DFT results

H_i defect in amorphous In-Ga-Zn oxide, cation ratio In:Ga:Zn = 2:3:1, 174-atom cell, configuration 6, Fermi energy at the conduction band edge, ½H2 reference by DD-PBE0 (remark: a learned potential made the glass; not checked against measurements) => min. E_f over sites (charge state +1) -0.49 eV, formation energy at the energetically preferred site for net charge -1, taking only the hydride form for the -1 state -0.13 eV